First-principles data

compound; symmetry; method; result
ordered Sn₀.₇₅Ge₀.₂₅S₂; C2, monoclinic; DFT (r2SCAN); "mean nearest-neighbour (NN) distance of germanium for a coordination number of 4 2.224 angstrom; mean nearest-neighbour (NN) distance of tin for a coordination number of 4 2.413 angstrom"
ordered Si₀.₅Ge₀.₅TeI; P-1, triclinic; r2SCAN+D3(BJ); mean nearest-neighbour (NN) distance of germanium for a coordination number of 4 2.540 angstrom
ordered Sn₀.₂₅Ge₀.₇₅S₂; P1, triclinic; hybrid DFT (HSE06); mean nearest-neighbour (NN) distance of germanium for a coordination number of 4 2.229 angstrom
ordered Sn₀.₄Si₀.₅Ge₀.₁; Imm2, orthorhombic; DFT (r2SCAN); mean nearest-neighbour (NN) distance of germanium for a coordination number of 4 2.542 angstrom